wurtzite AlN, substitutional As on the N site, defect charge +1, spin magnetic moment 1 μ_B / GGA-PBEsol (remark: its small supercell probably lowers the symmetry; from a small supercell, whose images affect the defect strongly; sensitive to a small gap between the defect's levels) / spring constant along the As–Al axis for each of the 2 nearest Al atoms 10.4 eV/Å² / As–Al bond-stretching force constant k (3rd closest Al atom) 9.1 eV/Å² / bond-stretching force constant k between As and its 4th closest Al atom 6.8 eV/Å²